r2SCAN+rVV10 predicts that a freestanding (101)-oriented tetragonal HfO<sub>2</sub> (P42/nmc) thin film with a thickness of 6 cation layers (indexed on a 3.6 × 3.6 × 5.2 Å cell, with 2 H2O taken up on each face, doped with 1 Si for Hf per 45 Å² cell, dopants in the middle layers) (remark: not checked against measurements; sensitive to the arrangement of H; the k-mesh can miss a band edge) has an ionization energy of the face with the higher pre-doping vacuum level of 6.85 eV, a vacuum level minus VBM at the face whose vacuum level was lower before doping of 6.93 eV, a χ at the face whose vacuum level was higher before doping of 2.22 eV, an EA, face with the lower undoped vacuum level of 2.30 eV and a calculated E<sub>g</sub> (counting any surface states) of 4.63 eV.

DFT-r2SCAN gives a Zn atom (bonded to 4 O; 3.83 Å from the defect) at interstitial H (charge -1; as H on metal; nearest metals Zn at 1.6 Å, Zn at 1.7 Å, Zn at 2.9 Å, Zn at 3.2 Å and Zn at 3.2 Å) in amorphous InZnO_x (In/Zn = 1/5) (remark: such values missed their lab check; a learned potential made the glass; usually not the lowest form at this charge; includes a lasting rearrangement of the glass) a ⁶⁷Zn NMR quadrupolar coupling parameter C_Q of 19.7 MHz and a quadrupolar asymmetry parameter η<sub>Q</sub> of 0.10.

rev-vdW-DF2 predicts that subsurface F interstitial at the Al-terminated NiAl(100) surface (1.5 F/nm², most stable site at depth ≤ 2.15 Å) has a lowest of the three vibrational frequencies of F (host atoms fixed) of 173 cm-1, a F vibrational frequency (second highest of three modes, frozen lattice) of 269 cm-1 and a ν<sub>max</sub>(F) (highest of 3 modes, fixed host) of 340 cm-1.

RPBE ΔSCF on r2SCAN+rVV10 geometries predicts that a C atom (in C10H14CuO4; bonded to H and 2 C, and to Cu of the surface) of the adsorbed product of the step Cu(acac)2 → Cu(acac)* + acac* on clean Cu(111) surface (θ = 1.14 nm⁻²) (remark: not checked against measurements; the product may have lower forms) has a C 1s BE shift from C with 4 bonded H neighbors in CH<sub>4</sub> vapor (WF of the adsorbate-free surface added) of -2.38 eV.

HSE06 at r2SCAN's lattice predicts that the point defect Al<sub>In</sub> in cubic diindium trioxide (charge +1, C2 symmetry, local vibrational mode: the 2nd highest of 2, mostly of atoms other than the defect's Al, in a phonon gap) (remark: its lab check passed, but had no case like this; may lie within the host's longitudinal optical band) has a wave number within the harmonic approximation of 269 cm-1.

PBEsol ΔSCF on r2SCAN+rVV10 geometries gives an N atom (in C8H24HfN4; bonded to 2 C and Hf, and to Ge of the surface) of reacted Hf(NMe2)4 (turned into C8H24ClHfN4 (with Cl from the slab, on Ge)) on Ge(100)-(2×1):Cl with Cl–Ge–Ge–Cl dimers (θ = 0.78 nm⁻²) (remark: its lab check passed, but had no case like this; other products may be lower) a N 1s binding energy (referenced to the vacuum level of the adsorbate-free surface, calibrated to one measured line) of 404.41 eV.

HSE06 ΔSCF on r2SCAN+rVV10 geometries gives an O atom (in C3H9OSi; bonded to C and Si; accepting an H bond from O) of the adsorbed product of the step O-H* + SiHMe(OEt)2 → O-SiHMe(OEt)* + EtOH on amorphous SiO2 with 4.1 OH per nm² (coverage 0.69 per nm²) (remark: not checked against measurements; one small patch, and a learned potential made the glass; the surface is metastable, as it has a lower form; the product may have lower forms) a core-level O 1s binding-energy shift (relative to O bonded to C and Si in gaseous SiHMe(OEt)2) of 0.49 eV.

DFT-HSE06 predicts that interstitial H near the interface of SiO2 on Si(111) (9.0 Å into the Si from interface 2, bonded to 2 Si at charge +1, bonded to 1 Si at charge -1) (remark: one site in one model; a metastable level; this method missed its lab check) has a vertical transition level relative to the Si valence band maximum, q = 0 → +1 of 0.87 eV, a structural relaxation energy after vertical charging, q = 0 to q = +1 of 0.06 eV and a ΔQ between the relaxed geometries of charge states +1 and 0 of 0.8 amu^½ Å.